First-principles data

dipotassium diselenide (space group P-62m)
functional: r²SCAN+rVV10
shear modulus G: 10 GPa
Young's modulus (Y): 25 GPa

Ti3Os5Ge2 (space group R-3m)
functional: DFT (r2SCAN)
shear modulus G: 141 GPa
Young's modulus (Y): 361 GPa

Sc2O2Se (space group P6_3/mmc)
functional: r²SCAN+rVV10
shear modulus G: 74 GPa
Young's modulus (Y): 189 GPa

CuMg4O5 (space group C2/m)
functional: r²SCAN+U
shear modulus G: 112 GPa
Young's modulus (Y): 271 GPa

Y23Al8RhO48 (space group P1)
functional: DFT (r2SCAN)
shear modulus G: 69 GPa
Young's modulus (Y): 177 GPa

CuAlI4 (space group P-43n)
functional: r²SCAN+rVV10
shear modulus G: 4 GPa
Young's modulus (Y): 11 GPa

Ba4La8Zn3FeO20 (space group P-42m)
functional: r²SCAN+U
shear modulus G: 55 GPa
Young's modulus (Y): 144 GPa

KTa14Nb8Bi4 (space group P4/mmm)
functional: DFT (r2SCAN)
shear modulus G: 29 GPa
Young's modulus (Y): 77 GPa

HgMn4In2Te4O24 (space group P-1)
functional: r²SCAN+U
shear modulus G: 38 GPa
Young's modulus (Y): 101 GPa

GaZr3N2 (space group P63/mmc)
functional: DFT (r2SCAN)
shear modulus G: 114 GPa
Young's modulus (Y): 283 GPa

Sn3I4Br2 (space group Fdd2)
functional: r²SCAN+rVV10
shear modulus G: 6 GPa
Young's modulus (Y): 15 GPa

Sc4Zr9S24 (space group P-3m1)
functional: r²SCAN+rVV10
shear modulus G: 35 GPa
Young's modulus (Y): 87 GPa